Computed values

* the gas-phase dissociation Ru(NH2)2⁺ → Ru(NH2)⁺ + NH2: ωB97M-V//ωB97X-D3(BJ) (remark: not checked against measurements) 0 K dissociation energy 3.07 eV
* a free-standing (101) film of 8 cation layers cut from polar orthorhombic (Pca21) ZrO2, polar axis c, with 1 HCl taken up on each face per 37 Å² cell, faces named by its polarization as cut: r²SCAN+rVV10 (remark: not checked against measurements; the film left that phase as it relaxed, and what it became depends on the search) average bond distance in metal layer 1 counting from the positively polarised surface 2.145 Å, average bond distance in metal layer 2 counting from the positively polarised surface 2.141 Å, average bond distance in metal layer 3 counting from the positively polarised surface 2.142 Å, average bond distance in metal layer 4 counting from the positively polarised surface 2.144 Å, average bond distance in metal layer 5 counting from the positively polarised surface 2.144 Å, average bond distance in metal layer 6 counting from the positively polarised surface 2.145 Å
* amorphous multicomponent oxide with In, Ga and Zn cations in a mole ratio of 1:1:2, O atom (of a hydroxyl; neighbours Zn at 2.05 Å (which has 5 O), Zn at 2.06 Å (4 O), In at 2.37 Å (5 O); H at 0.966 Å; 0.97 Å from the defect) at interstitial H (charge +1; as a hydroxyl; nearest metals Zn at 2.5 Å, Zn at 2.6 Å, In at 2.8 Å, Zn at 2.8 Å and Zn at 2.9 Å): r2SCAN (remark: such values missed their lab check; a learned potential made the glass) ¹⁷O quadrupolar coupling constant C_Q -6.79 MHz, η_Q 0.26
* OH-terminated α-cristobalite SiO2(101) bearing 4.9 single Si–OH groups per square nanometer, C atom (in C4H9AlO; bonded to 3 H and Al) of the adsorbed product of the step O-AlMe(OiPr)* + H → O-AlMe(OCMe2)* + H2 (earlier: AlMe2(OiPr) monomer binds at O-H and loses Me as CH4), surface coverage 0.61 nm⁻²: PBEsol ΔSCF on r²SCAN+rVV10 geometries (remark: its lab check passed, but had no case like this; the product may have lower forms) C 1s XPS peak position on a binding-energy scale zeroed at the adsorbate-free surface's vacuum level and calibrated with one measured line 289.09 eV
* OH-terminated amorphous HfO2 (6.7 OH nm⁻²), Cl atom (in ClMoO2; bonded to Mo; accepting an H bond from O) of the adsorbed product of the step O-H* + MoO2Cl2 → O-MoO2Cl* + HCl, surface coverage 0.84 nm⁻²: r²SCAN on r²SCAN+rVV10 geometries (remark: one small patch, and a learned potential made the glass; the product may have lower forms) ground-state q_Bader(Cl) -0.63 e, Bader charge of Cl with the core hole (hole charge included) 0.06 e, adsorbate Bader electron gain in the core-hole state (overstates charge transfer) 0.22
* AlN (aluminum nitride) in F-43m, substitutional Sn on the N site at the (111) intrinsic stacking fault, defect charge of -1: r²SCAN (VASP) (remark: not checked against measurements; uncertain by about 0.02 eV from the potential step across the fault) dopant segregation energy at the site closest to the fault plane, taken from the side of the polar fault with the lower dopant energy, negative values meaning segregation is favored 0.602 eV, dopant segregation energy at the most favorable site near the fault, taken from the side of the polar fault with the lower dopant energy, negative values meaning segregation is favored 0.144 eV
* Co adatom on Nb(110): PBEsol (remark: the same calculation in r2SCAN+rVV10 missed its lab check on metal adatoms; functionals disagree on its spin) adatom adsorption energy, E_ads = E(slab+atom) − E(slab) − E(atom) -5.096 eV
* H diffusing outward at the Ir(100) surface, 1.7 H atoms/nm², from the lowest-energy site at a depth of 2.15–4.3 Å to the lowest-energy site within 2.15 Å below the surface: rev-vdW-DF2 (remark: the real surface reconstructs, unlike this one) overall electronic energy barrier (w/o ZPVE) 0.43 eV, change in the energy barrier on including zero-point energy 0.13 eV, attempt frequency ν_0 (T = 300 °C) 3.1e+12 s⁻¹